Simulation summary

With rev-vdW-DF2, we obtain for the band of the Si-O stretch of OH bonded to Hf and Si (mixed with the Hf-O stretch of O bonded to Hf and La; one mode per cell) at the reacting site after the step La-O-H* + HfCl4 → La-O-HfCl3* + HCl (earlier: LaCp3 binds at O-H and loses Cp as CpH, then H2O replaces the grafted group's Cp with OH, releasing CpH (twice)) on OH-terminated α-cristobalite SiO2(101) with 4.9 single Si-OH groups per nm² (1.6 nm² per periodic cell) (remark: such values missed their lab check in r2SCAN+rVV10; the product may have lower forms) a harm. freq. of 805 cm^-1.
Calculations on a gain peak (mostly the antisymmetric C-H stretch of CH2 bonded to C and Zn) in the infrared difference spectrum (after less before, reacting groups only, field normal to the surface, 20 cm-1 line width) of the step ZnEt2 → ZnEt* + Et* on uncovered (110) face of molybdenum (1.1 nm² per periodic cell) with r2SCAN+rVV10 (remark: such values missed their lab check in r2SCAN+rVV10; the product may have lower forms) yield a harm. freq. of 3043 cm^-1.
With rev-vdW-DF2, we obtain for the band of the bend of NH bonded to Hf and N (mixed with the twist of NH2 bonded to Hf and N; one mode per cell) at the reacting site after the step N-HfCl3* + N2H4 → N-HfCl2(NHNH2)* + HCl (earlier: HfCl4 binds at N-H and loses Cl as HCl) on β-Si3N4(0001) (NH2: 6.0 nm⁻², NH: 6.0 nm⁻²) (1.5 nm² per periodic cell) (remark: such values missed their lab check in r2SCAN+rVV10; the product may have lower forms) a harm. freq. of 1329 cm^-1.
Calculations on the band of the rock of CH3 bonded to C (mixed with the twist of CH2 bonded to C and Zn; the lower in wavenumber of 2 such; 2 modes per cell) at the reacting site after the step O-H* + ZnEt2 → O-ZnEt* + C2H6 on hydroxylated (-111) face of monoclinic-phase HfO2 with singly coordinated OH at 2.3 nm⁻² and bridging OH at 2.3 nm⁻² (1.3 nm² per periodic cell) with r2SCAN+rVV10 (remark: such values missed their lab check in r2SCAN+rVV10; the product may have lower forms) yield an intensity-weighted ⟨ν̃_harm⟩ of 935 cm^-1 and a ν̃_harm with H replaced by ²H of 687 cm^-1.